r2SCAN molecular dynamics gives one impact of a neutral 50 eV Ar atom on dimerized Si(100) (2×1) with a single Cl chemisorbed on every dimer atom (incident along the normal, aimed at a point 0.1 Å from the highest atom, which is Cl, on a line that passes 0.10 Å from Cl 1.9 Å above the top and 0.67 Å from Si at the top, slab at 0 K) (remark: not checked against measurements; one trajectory, not a mean) a KE of reflected Ar of 0.47 eV, an Ar energy retention on reflection of 0.9 %, an angle of reflection θ_r of Ar relative to the normal of 41 degrees and a total scattering angle of reflected Ar with respect to the incident beam direction of 139 degrees.
rev-vdW-DF2 gives the band of the N-H stretch of hydrogen-bonded NH3 bonded to Al (the higher in wavenumber of 2 such; 3 modes per cell) on AlN(0001) slab with its topmost Al atoms present as 75% Al–NH2 and 25% Al–NH3 (cell covering 1.0 square nanometres) (remark: the slab has an unscreened polarization field) an average length of the stretching bonds of 1.040 Å.
DFT-LDA predicts that polar orthorhombic Hf0.5Zr0.5O2 (space group Pca2_1) with 12.5% of the cations replaced by Y and 12.5% by Nb (0 GPa, Hf12Zr12Y4Nb4O64 quasirandom supercell, single configuration, single domain, 1-axis on the long axis, 3-axis on the polarization vector as defined from cubic fluorite) (remark: not checked against measurements) has a piezoelectric constant e33 of -1.81 C/m2, a piezoelectric constant e31 of -1.50 C/m2, a piezoelectric constant e32 of -1.64 C/m2, a piezoelectric constant e15 of -0.21 C/m2 and a piezoelectric constant e24 of 0.83 C/m2.
r2SCAN meta-GGA gives the 24 Ga atoms in amorphous InGaZnO4 generated with a cooling rate of 270 K/ps (quenched, defect-free, sample ID 8) (remark: such values missed their lab check; a learned potential made the glass) an overall mean magnitude of the ⁷¹Ga NMR quadrupolar coupling C_Q of 16.8 MHz, a mean absolute ⁷¹Ga quadrupolar coupling constant C_Q over the 17 sites coordinated by 4 O atoms of 16.7 MHz and a mean absolute ⁷¹Ga quadrupolar coupling constant C_Q over the 6 sites coordinated by 5 O atoms of 18.7 MHz.
rev-vdW-DF2 gives an ordered monolayer of the thiol C10H5F17S (R-SH → RS* + ½ H2, R = 1H,1H,2H,2H-perfluorodecyl) on pristine Ru(0001) (surface density 2.65 molecules per nm², 1 in each cell) a number of gauche torsions along the tails, N_g of 0 per cell, a mean number of surface anchoring bonds of 3 per molecule and a mean bond length between adsorbate S and surface Ru of 2.31 Å.
r2SCAN meta-GGA predicts that slip by 1/2[1-10] on (110) in C (carbon) (space group Fd-3m, cubic) (remark: not checked against measurements) has an unstable SFE with out-of-plane relaxation only of 12239 mJ/m², a fraction of the full slip at which the generalized stacking fault energy peaks, relaxed only along the normal of 0.5 and a peak restoring shear stress from the GSFE curve, normal-only relaxation of 172.75 GPa.
r2SCAN-D4//ωB97X-D3(BJ) predicts that the reactant complex of the gas-phase abstraction Pt(CH3)2(cod) + Cl → Pt(CH2)(CH3)(cod) + HCl (doublet; cod: 1,5-cyclooctadiene) (remark: not checked against measurements) has a relative enthalpy at 298 K (vs. separated reactants) of -152.9 kJ mol⁻¹.
HSE06 hybrid DFT predicts that fluorine incorporated in place of oxygen in an amorphous oxide of In, Ga and Zn in the atomic ratio 2:1:1 (½F2 and ½O2 reservoirs, electron chemical potential at the CBM, O site with Ga/Zn/In bonds of 1.84/1.86/2.14 Å in the defect-free cell) (remark: a learned potential made the glass; not checked against measurements; one site in one model; includes a lasting rearrangement of the glass) has a formation energy in charge state +1 of -1.34 eV.
r2SCAN on PBEsol geometries predicts that randomly placed O atoms on N sites in ZrN (space group Fm-3m) (12.0 per 100 lattice sites, or 24% of the N sites) has an estimated relative weight of Zr states in the Fermi-level PDOS of 84 %, an estimated relative weight of N states in the Fermi-level PDOS of 12 % and an estimated relative weight of O states in the Fermi-level PDOS of 4 %.
r2SCAN + T-matrix and Boltzmann transport gives interstitial Na in 4H-SiC (space group P63mc) (4H polytype, charge +1, no free-carrier scattering, 1e20 defects/cm³) (remark: this method missed its lab check on dopants that give free carriers; the defect's scattering is probably a little low) a κ_L (⊥ c, 300 K) of 308 W m⁻¹ K⁻¹ and a c-axis lattice thermal conductivity κ_L at 300 K of 264 W m⁻¹ K⁻¹.
r2SCAN + Boltzmann transport with a constant relaxation time gives Rh3Nb (space group P63/mmc, hexagonal) (DFT-r2SCAN optimised crystal structure) (remark: this method missed its lab check on Hall coefficients for a constant mean free path; may not be converged) an ordinary Hall effect (OHE) coefficient in a weak a-axis magnetic field at 295 K (negative for electrons) of 2.29 ×10⁻¹⁰ m³/C, a low-field ordinary Hall coeff. (295 K, B ∥ c, n-type negative) of 4.66 ×10⁻¹⁰ m³/C and an orientationally averaged weak-field ordinary Hall coefficient at 295 K of 3.08 ×10⁻¹⁰ m³/C.
transition-state theory on rev-vdW-DF2//r2SCAN+rVV10 predicts that the reaction Ru(tmm)(CO)3 → Ru(tmm)(CO)2* + CO (Ru(tmm)(CO)3 = tricarbonyl(trimethylenemethane)ruthenium) at a full inhibitor layer of bis(dimethylamino)dimethylsilane (bound by SiMe2(NMe2)2 + H* → SiC4H12N* + C2H7N; 2.3 per nm²) on hydroxylated monoclinic ZrO2(-111), with 4.5 bridging OH per nm² (1.33 nm² cell, gas at 10 Pa) (remark: not checked against measurements; from a constrained structure, not a true saddle; the final products' energy is unknown; the reference layer relaxed to a lower form; with estimated vibrations) has a log10 of the net rate per site in s⁻¹ at 150 °C, for this reaction in the absence of competing ones of -68.6, a log10 of the net rate per site in s⁻¹ at 250 °C, for this reaction in the absence of competing ones of -55.6 and a log10 of the net rate per site in s⁻¹ at 350 °C, for this reaction in the absence of competing ones of -46.8.